r2SCAN+rVV10 run on triclinic C14H32B2CoO18 in P-1 finished: 2p orbital population per C atom (occupied states) = 2.6, C 2p-band center vs. VBM (occupied states) = -5.52 eV, 2p orbital population per O atom (occupied states) = 4.9, O 2p-band center vs. VBM (occupied states) = -5.57 eV
r2SCAN run on cubic Cr2GeS4 in Fd-3m finished: 3d orbital population per Cr atom (occupied states) = 4.7, centre of gravity of the occupied Cr 3d states with respect to the Fermi energy = -3.23 eV, 4s orbital population per Ge atom (occupied states) = 1.8, centre of gravity of the occupied Ge 4s states with respect to the Fermi energy = -8.05 eV, 4p orbital population per Ge atom (occupied states) = 1.9, 3p orbital population per S atom (occupied states) = 4.6